* strontium rhenium phosphide (SrRe2P2) (I4/mmm): r²SCAN average volume per atom 19 Å^3/atom
* SSeTa (R3m): r²SCAN+rVV10 (remark: the magnetic order is undecided) net magnetization 0.2 Bohr magnetons per atom
* Hf2Cd (I4/mmm): r²SCAN+rVV10 average volume per atom 21 Å^3/atom
* AsI3Zn3 (Amm2): HSE06 calculated smallest valence-to-conduction band separation at the same k-point 2.33 eV
* Ni3Cu2Sb6 (P-3m1): r²SCAN net magnetization 0.0 Bohr magnetons per atom
* LaB4N5 (Pmn21): r²SCAN+rVV10 calculated VBM–CBM gap 2.6 eV
* ATS-type SiO2 at 380 K and 1 bar, Cl2 alone: VASP (rev-vdW-DF2) heat of adsorption 28.1 kJ/mol, intracrystalline transport barrier 2.04 RT
* Sc2Ni (P-62m): r²SCAN enthalpy of formation -0.3 eV atom⁻¹
* CuBr–CuI alloy (30% CuI) doped with Li to 10^16 cm⁻³ and grown at 100 °C at anion share 0.7: HSE (33% exact exchange) with PBEsol spin-orbit shift thermal ionisation energy of the acceptor 0.212 eV
* Mg-Ir-Ga compound MgIrGa (Pnma), (101) surface plane: learned potential, on a structure that it relaxed and DFT didn't adsorption energy of atomic carbon with the structure optimized and evaluated by a machine-learning potential 1.76 eV, adsorption energy of atomic oxygen with the structure optimized and evaluated by a machine-learning potential -0.54 eV, MLIP adsorption energy difference (C minus O) at MLIP-optimized geometries 2.30 eV
* cadmium chloride (CdCl2) (P4/nmm): HSE06+D3 net magnetization 0.0 Bohr magnetons per atom
* spinel Li2MoO4: DD-r²SCANH with spin-orbit coupling calculated VBM–CBM gap 7.0 eV